Task: estimate the r2SCAN result for Sc8Co2Ag (space group Imm2).
Answer: mean net atomic charge of Sc from Bader analysis 1.21 e, mean net atomic charge of Co from Bader analysis -3.34 e and mean net atomic charge of Ag from Bader analysis -2.98 e

Task: estimate the r2SCAN result for Ba12Ga7O (space group R-3).
Answer: mean net atomic charge of Ba from Bader analysis 1.02 e, mean net atomic charge of Ga from Bader analysis -1.43 e and mean net atomic charge of O from Bader analysis -1.49 e

Task: estimate the r2SCAN result for K2TiO2Se (space group C2/c).
Answer: mean net atomic charge of K from Bader analysis 0.82 e, mean net atomic charge of Ti from Bader analysis 2.13 e, mean net atomic charge of O from Bader analysis -1.25 e and mean net atomic charge of Se from Bader analysis -1.27 e

Task: estimate the r2SCAN result for intermetallic RhIr5Ga6 (space group Cmmm).
Answer: mean net atomic charge of Rh from Bader analysis -0.55 e, mean net atomic charge of Ir from Bader analysis -0.90 e and mean net atomic charge of Ga from Bader analysis 0.84 e

Task: estimate the r2SCAN result for intermetallic CaAu2Ga4 (space group Pnma).
Answer: mean net atomic charge of Ca from Bader analysis 1.38 e, mean net atomic charge of Au from Bader analysis -1.24 e and mean net atomic charge of Ga from Bader analysis 0.28 e

Task: estimate the r2SCAN result for Pb2TeO6 (space group P-31c).
Answer: mean net atomic charge of Pb from Bader analysis 1.86 e, mean net atomic charge of Te from Bader analysis 3.37 e and mean net atomic charge of O from Bader analysis -1.18 e

Task: estimate the r2SCAN result for CuPO4 (space group P2_1/c).
Answer: mean net atomic charge of Cu from Bader analysis 1.45 e, mean net atomic charge of P from Bader analysis 3.87 e and mean net atomic charge of O from Bader analysis -1.33 e

Task: estimate the r2SCAN result for intermetallic LaCo2In (space group Pmma).
Answer: mean net atomic charge of La from Bader analysis 1.31 e, mean net atomic charge of Co from Bader analysis -0.34 e and mean net atomic charge of In from Bader analysis -0.62 e